Calculated properties

Task: estimate the result of a mean-field microkinetic model on r2SCAN+rVV10//rev-vdW-DF2 (worse than guessing on published processes) for thermal ALD of Rh on Rh(100) from Rh(cod)Cp, then O3, then H2 (doses: 10 Pa for 2 s then 100 Pa for 10 s then 100 Pa for 10 s, with 5 s purges, cod: 1,5-cyclooctadiene) (remark: this model missed its lab check; the model has no sink for the precursor's carbon, so any that stays limits growth; saturation is unsure, as dense layers rebuild the surface).
Answer: onset temperature of the ALD window in a scan from 50 to 400 °C 175 °C